DFT results

Calculations on the Ti_Al-C_i pair in RuAl (Pm$\bar{3}$m) (CsCl structure type, 108 lattice sites, pair separation 1.98 Å, no common host nearest neighbours, C with 1 Al and 4 Ru nearest neighbours) with r2SCAN meta-GGA yield a minimum C-Al distance of 1.91 angstrom.